Task: estimate the harmonic transition-state theory on RPBE//rev-vdW-DF2 result for the reaction SiH4* → SiH3* + H* on Si-terminated PtSi(011) (axes b < a < c) precovered with 6.3 Cl per nm² (supercell area of 1.58 nm²) (remark: the surface itself rearranges; the reactant is unbound in this method, so this means little).
Answer: log10 k_fwd (s⁻¹) at 200 °C 1.4, log10 k_fwd (s⁻¹) at 300 °C 3.0 and log10 k_fwd (s⁻¹) at 400 °C 4.1

Q: What does harmonic transition-state theory on RPBE//rev-vdW-DF2 give for the reaction Rh(MeCp)(chd)* → Rh(cyclo[C(CH2)CHCHCHCH])(chd)* + H* on Rh(111) precovered with 10.2 H per nm² (1.57 nm² cell, chd: 1,3-cyclohexadiene) (remark: may be too fast, as any rise to the separated fragments isn't counted; the reactant is unbound in this method, so this means little)?
A: The log10 k_fwd (s⁻¹) at 200 °C is 5.9, the log10 k_fwd (s⁻¹) at 300 °C is 7.1 and the log10 k_fwd (s⁻¹) at 400 °C is 8.0.

Q: What does harmonic transition-state theory on RPBE//rev-vdW-DF2 give for the surface reaction Ti(CH3)Cl3_ads + H_ads → Ti(CH3)Cl2_ads + HCl_ads on Al-terminated Al3Ti(110) (remark: DFT didn't follow the whole path)?
A: The common logarithm of the rate constant of the forward reaction in s⁻¹ per site, at 200 °C and unit coverages is -3.3, the common logarithm of the rate constant of the forward reaction in s⁻¹ per site, at 300 °C and unit coverages is -0.2, the common logarithm of the rate constant of the forward reaction in s⁻¹ per site, at 400 °C and unit coverages is 1.9 and the log10(k_rev/s⁻¹) at 300 °C, per site at unit coverages is 8.8.

Task: estimate the harmonic transition-state theory on r²SCAN+rVV10//rev-vdW-DF2 result for the surface reaction cyclo[C(CH3)(SiI)CHCHCHCH]* → (MeCp)* + SiI* over Si-terminated HfSi(210), axis setting b < c < a (remark: the same calculation in rev-vdW-DF2 missed its lab check on barriers).
Answer: log10 k_fwd (s⁻¹) at 200 °C 6.0, log10 k_fwd (s⁻¹) at 300 °C 7.2, log10 k_fwd (s⁻¹) at 400 °C 8.1 and log10(k_rev/s⁻¹) at 300 °C, per site at unit coverages 4.6

Q: What does harmonic transition-state theory on RPBE//rev-vdW-DF2 give for the reaction ScBr3* + H* → ScBr2* + HBr* on Al/Sc-terminated Al3Sc(111) precovered with 10.3 H per nm² (1.16 nm² cell) (remark: the layer rearranges into a higher form than its reference, and a lower one may exist; the path's real top is probably higher; only an estimate, as no saddle converged; may be too fast, as any rise to the separated fragments isn't counted)?
A: The common logarithm of the rate constant of the forward reaction in s⁻¹ per site, at 200 °C and unit coverages is -8.8, the common logarithm of the rate constant of the forward reaction in s⁻¹ per site, at 300 °C and unit coverages is -4.9 and the common logarithm of the rate constant of the forward reaction in s⁻¹ per site, at 400 °C and unit coverages is -2.1.

Task: estimate the harmonic transition-state theory on RPBE//rev-vdW-DF2 result for the reaction CH3CH(CH3)NC(C)NCH(CH3)CH3* → CH3CH(CH3)NCC* + CH3CH(CH3)N* on Co/Si-terminated CoSi2(110).
Answer: log10 k_fwd (s⁻¹) at 200 °C 6.6, log10 k_fwd (s⁻¹) at 300 °C 7.8, log10 k_fwd (s⁻¹) at 400 °C 8.6 and log10(k_rev/s⁻¹) at 300 °C, per site at unit coverages 5.0

Q: What does harmonic transition-state theory on rev-vdW-DF2 give for the reaction Ir(EtCp)(CO)2* → Ir(CO)2* + (EtCp)* on Ir(111) precovered with 7.4 O per nm² (supercell area of 1.61 nm²) (remark: this method missed its lab check on clean surfaces' barriers; may be too fast, as any rise to the separated fragments isn't counted)?
A: The log10 k_fwd (s⁻¹) at 200 °C is 9.1, the log10 k_fwd (s⁻¹) at 300 °C is 9.9, the log10 k_fwd (s⁻¹) at 400 °C is 10.4 and the log10(reaction probability per collision from the gas) at 300 °C, site blocking by the layer ignored is 0.0.

Task: estimate the harmonic transition-state theory on r²SCAN+rVV10//rev-vdW-DF2 result for the reaction MoO2Cl2* → MoOCl2* + O* on Mo(321) precovered with 7.2 CH3 per nm² (1.11 nm² cell) (remark: the same calculation in rev-vdW-DF2 missed its lab check on clean surfaces' barriers; the layer rearranges into a higher form than its reference, and a lower one may exist; the saddle has no imaginary mode on a rigid slab; the search may have missed a lower arrangement of the layer; may be too fast, as any rise to the separated fragments isn't counted).
Answer: log10 k_fwd (s⁻¹) at 200 °C 8.1, log10 k_fwd (s⁻¹) at 300 °C 8.9 and log10 k_fwd (s⁻¹) at 400 °C 9.5